crystal & symmetry & case & functional & result \\
\hline
NiBiIn4 & P4/mmm & - & r2SCAN & density of states within about 0.2 eV of the Fermi energy 0.395 states/eV per atom \\
delta-Sb$_{2}$Te & - & +1.5% (10-10) biaxial strain & r2SCAN+D4 & density of states within about 0.2 eV of the Fermi energy 0.067 states/eV per atom \\
tetragonal Mg$_{2}$Ti$_{2}$Au$_{2}$AgZn & P-4m2 & - & r2SCAN+SOC & density of states within about 0.2 eV of the Fermi energy 0.370 states/eV per atom \\
rhombohedral Y$_{2}$SnN & R-3m & - & HSE06 & density of states within about 0.2 eV of the Fermi energy 0.222 states/eV per atom; average band velocity magnitude at E$_{F}$ 6.913 10⁵ m/s \\
tetragonal LaTi$_{2}$PdAu & I4mm & using the LaTi$_{2}$PdRh cell parameters & vdW-DF-cx & density of states within about 0.2 eV of the Fermi energy 1.260 states/eV per atom \\
La2TiNbGe2 & P-4m2 & +2% biaxial strain in the (001) plane, other dimensions held & AM05 & density of states within about 0.2 eV of the Fermi energy 1.079 states/eV per atom; elastic strain energy 9.208 meV atom⁻¹; mean in-plane stress σ$_{∥}$ (positive = tensile) 3.288 GPa \\
orthorhombic CSi$_{3}$ & Pmmn & - & r2SCAN & density of states within about 0.2 eV of the Fermi energy 0.051 states/eV per atom \\
CrB-type YGe & Cmcm & -1.6% (001) biaxial strain & rSCAN & density of states within about 0.2 eV of the Fermi energy 0.481 states/eV per atom; average band velocity magnitude at E$_{F}$ 4.749 10⁵ m/s; elastic strain energy 6.840 meV atom⁻¹; mean in-plane stress σ$_{∥}$ (positive = tensile) -3.140 GPa \\
rhombohedral SrPdNiZn & R3m & - & HISS+SOC & density of states within about 0.2 eV of the Fermi energy 0.367 states/eV per atom; average band velocity magnitude at E$_{F}$ 7.013 10⁵ m/s \\
Sr2CuO3 & Immm & +2.4% biaxial strain in the (001) plane & HSE12 & density of states within about 0.2 eV of the Fermi energy 0.078 states/eV per atom; elastic strain energy 8.660 meV atom⁻¹; mean in-plane stress σ$_{∥}$ (positive = tensile) 3.845 GPa \\
Heusler TaNi$_{2}$Ga & - & - & HSE06 & density of states within about 0.2 eV of the Fermi energy 0.333 states/eV per atom; average band velocity magnitude at E$_{F}$ 5.365 10⁵ m/s \\
tetragonal TaNiCu$_{2}$ & P4/mmm & using the TaNiAl$_{2}$ cell parameters & r2SCAN & density of states within about 0.2 eV of the Fermi energy 0.728 states/eV per atom; average band velocity magnitude at E$_{F}$ 3.683 10⁵ m/s; ħω_p (directional average) 5.184 eV; ab-plane unscreened plasma frequency 5.521 eV; bare c-axis plasma frequency ω$_{p}$,c 4.436 eV; directionally averaged resistivity–mean free path product 8.865 10⁻¹⁶ Ω m² \\
cubic Mo$_{3}$Ir & Pm-3n & pressurized to 7.5 GPa & PBEsol & density of states within about 0.2 eV of the Fermi energy 1.072 states/eV per atom \\
Mg2TiGeSe6 & R3 & - & vdW-DF-cx & density of states within about 0.2 eV of the Fermi energy 0.169 states/eV per atom \\
cubic YLaInSn & F-43m & using the CaLaInSn cell parameters & PBEsol & density of states within about 0.2 eV of the Fermi energy 0.867 states/eV per atom; average band velocity magnitude at E$_{F}$ 3.993 10⁵ m/s; ħω_p (directional average) 4.308 eV; directionally averaged resistivity–mean free path product 16.10 10⁻¹⁶ Ω m² \\
tetragonal HfRu$_{2}$B$_{2}$ & I4/mmm & - & BEEF-vdW & density of states within about 0.2 eV of the Fermi energy 0.634 states/eV per atom \\